First-principles data

bare Mo(110), full inhibitor layer of 1-octanethiol (bound by OctSH → C8H17S* + ½ H2), 1.54 nm² cell, 5.9 molecules per nm²
functional: RPBE//r²SCAN+rVV10
remark: r2SCAN+rVV10 missed its lab check on layers' densities and losses
mean per-molecule reaction energy (ΔE): -0.76 eV
reaction energy of putting back the most weakly held molecule: 0.42 eV